Computed values

* h-BN-type magnesia (0001), slab thickness = 10.6 Å: MACE-MPA-0 (machine-learned potential) γ_surf 0.76 J/m2 [observed: MgO (phase not stated): surface energy 1.2 J/m² (single crystal, effective cleavage initiation energy, approximate mean, precracked and tested at 77 K, double-cantilever beam cleavage)]